Formula & Space group & System & Theory & WF [eV] \\
\hline
γ-TiCu & P4/nmm & (100) face, slab thickness = 9.4 Å & DFT-PBE & 3.6 \\
CoB & - & (100)-oriented film, ca. 8 Å thick & DFT-PBE & 4.3 \\
ordered TiSi$_{0.5}$Ge$_{0.5}$ & C2/m & (100) face, slab thickness = 11.1 Å & DFT-PBE & 3.7 \\
TiMo$_{2}$ & P2$_{1}$/m & (010) face, slab thickness = 4.4 Å & DFT-PBE & 4.0 \\